Simulation summary

1. clean Ge(100)-p(2×2) surface with asymmetric dimers, C atom (in C4H12NSi; bonded to 2 H, N and C; one of 2 alike) of the adsorbed product of the step SiH2(NEt2)2 → SiH2(NEt2)* + NEt2*, areal coverage of 0.78 per square nanometer: HSE06 ΔSCF on r2SCAN+rVV10 geometries (remark: not checked against measurements; the product may have lower forms) C 1s core-level shift (CLS) vs. gas-phase BDEAS C bonded to 2 H, N and C -0.93 eV
2. bare α-Al2O3(0001), C atom (bonded to H, C and 2 Co, and to Al of the surface) of intact adsorbed dicobalt hexacarbonyl tert-butylacetylene, coverage 0.73 per nm²: HSE06 ΔSCF on r2SCAN+rVV10 geometries (remark: not checked against measurements; a bond of the surface opens) core-level C 1s binding-energy shift (relative to C bonded to H, C and 2 Co in gaseous CCTBA) 0.17 eV
3. (101) surface of α-cristobalite SiO2 with a single-silanol density of 4.9 nm⁻², C atom (in C8H21HfN2O2; bonded to 2 H, O and C; one of 2 alike) of the adsorbed product of the step O-Hf(NEtMe)3* + glycol → O-Hf(NEtMe)2(OCH2CH2OH)* + HNEtMe (earlier: Hf(NEtMe)4 binds at O-H and loses NEtMe as HNEtMe), areal coverage of 0.61 per square nanometer: r2SCAN ΔSCF on r2SCAN+rVV10 geometries (remark: not checked against measurements; the product may have lower forms) core-level C 1s binding-energy shift (relative to C bonded to 2 H, O and C in gaseous glycol, a mean over 2 such atoms) -0.04 eV, initial-state part of the C 1s shift (relative to C bonded to 2 H, O and C in gaseous glycol, a mean over 2 such atoms) 0.98 eV, final-state (screening) part of the C 1s shift (relative to C bonded to 2 H, O and C in gaseous glycol, a mean over 2 such atoms) -1.02 eV
4. clean a-HfO2 slab, C atom (in C2H5O; bonded to 2 H, O and C) of reacted EtOH (split into C2H5O (on Hf) and H (on O)), areal coverage of 0.84 per square nanometer: PBEsol ΔSCF on r2SCAN+rVV10 geometries (remark: not checked against measurements; one small patch, and a learned potential made the glass; other products may be lower) C 1s binding energy shift relative to the C bonded to 2 H, O and C in ethanol vapor -0.74 eV
5. bare (0001) β-Si3N4, C atom (bonded to 3 H and C; 3.3 Å above the adsorbate-free surface's top heavy atom; one of 5 alike) of intact adsorbed SiH2(NHtBu)2, areal coverage of 0.67 per square nanometer: PBEsol ΔSCF on r2SCAN+rVV10 geometries (remark: not checked against measurements; the surface is metastable, as it has a lower form; partly dissociated, with a bond stretched by over 18%; at best metastable, as a reacted form is lower) core-level C 1s binding-energy shift (relative to C bonded to 3 H and C in gaseous SiH2(NHtBu)2) 0.36 eV
6. bare θ-TaN(0001), ending in Ta, C atom (in C3H7O; bonded to H, O and 2 C) of reacted iPrOH (split into C3H7O (on Ta) and H (on Ta)), areal coverage of 1.12 per square nanometer: r2SCAN ΔSCF on r2SCAN+rVV10 geometries (remark: not checked against measurements; the surface is metastable, as it has a lower form; other products may be lower) core-level C 1s binding-energy shift (relative to C bonded to H, O and 2 C in gaseous iPrOH, after adding the adsorbate-free surface's work function) -0.55 eV, initial-state part of the C 1s shift (relative to C bonded to H, O and 2 C in gaseous iPrOH, after adding the adsorbate-free surface's work function) 2.01 eV, final-state (screening) part of the C 1s shift (relative to C bonded to H, O and 2 C in gaseous iPrOH, after adding the adsorbate-free surface's work function) -2.56 eV
7. pristine Ir(111), C atom (in C10H9Co2O4; bonded to 3 H and C; one of 3 alike) of reacted dicobalt hexacarbonyl tert-butylacetylene (split into C10H9Co2O4 (on Ir), 2 × CO (on Ir) and H (on Ir)), areal coverage of 0.63 per square nanometer: RPBE ΔSCF on r2SCAN+rVV10 geometries (remark: not checked against measurements; other products may be lower; a charge-transfer final state, so the main line may lie higher) core-level C 1s binding-energy shift (relative to C bonded to 3 H and C in gaseous CCTBA, after adding the adsorbate-free surface's work function) -1.39 eV
8. bare β-Ga2O3(010), C atom (bonded to 3 H and C) of intact adsorbed acetic acid, coverage 0.73 per nm²: HSE06 ΔSCF on r2SCAN+rVV10 geometries (remark: not checked against measurements; the surface is metastable, as it has a lower form; at best metastable, as a reacted form is lower; a bond of the surface opens) ΔBE(C 1s) vs. C bonded to 3 H and C in AcOH(g) -1.36 eV
9. pristine W(110), C atom (in C6H5S; bonded to H and 2 C, and to W of the surface; C-C 1.44 Å, C-surface W 2.53 Å; one of 2 alike) of reacted PhSH (split into C6H5S (on W) and H (on W)), areal coverage of 0.88 per square nanometer: RPBE ΔSCF on r2SCAN+rVV10 geometries (remark: not checked against measurements; other products may be lower) core-level C 1s binding-energy shift (relative to C bonded to H and 2 C in gaseous PhSH, which has several such atoms, after adding the adsorbate-free surface's work function) -0.72 eV
10. hydroxylated monoclinic ZrO2(-111), with 4.5 bridging OH per nm², C atom (in C16H41HfN4; bonded to 2 H, N and C; one of 8 alike) of reacted Hf(NEt2)4 (turned into C16H41HfN4 (with H from the slab, on O)), coverage 0.56 per nm²: HSE06 ΔSCF on r2SCAN+rVV10 geometries (remark: not checked against measurements; other products may be lower) core-level C 1s binding-energy shift (relative to C bonded to 2 H, N and C in gaseous Hf(NEt2)4, a mean over 8 such atoms) -0.39 eV
11. 0.25 ML O(hcp)/Ru(0001)-(2×2), C atom (bonded to H, 2 C and Ru; one of 4 alike) of intact adsorbed tricarbonyl(1,3-cyclohexadiene)ruthenium, areal coverage of 0.99 per square nanometer: r2SCAN ΔSCF on r2SCAN+rVV10 geometries (remark: not checked against measurements) core-level C 1s binding-energy shift (relative to C bonded to H, 2 C and Ru in gaseous Ru(chd)(CO)3, a mean over 4 such atoms, after adding the adsorbate-free surface's work function) -1.39 eV, initial-state part of the C 1s shift (relative to C bonded to H, 2 C and Ru in gaseous Ru(chd)(CO)3, a mean over 4 such atoms, after adding the adsorbate-free surface's work function) 0.76 eV, final-state (screening) part of the C 1s shift (relative to C bonded to H, 2 C and Ru in gaseous Ru(chd)(CO)3, a mean over 4 such atoms, after adding the adsorbate-free surface's work function) -2.15 eV
12. 4H-SiC (P63mc), Al on Si's site next to B on Si's site, 4H polytype, charge 0, on the Si site with 4 C at 1.88 to 1.89 Å and the Si site with 4 C at 1.89 to 1.90 Å, atom: C with 1 B at 1.60 Å, 2 Si at 1.88 Å and 1 Al at 2.05 Å, 1.6 Å from the defect: PBEsol ΔSCF on r2SCAN geometries (remark: such values missed their lab check; less sure, as charge may have moved towards the hole) C 1s BE shift referenced to the same crystallographic site in the pristine host -0.47 eV, C 1s XPS chemical shift vs. the mean of all carbon sites in the defect-free crystal -0.49 eV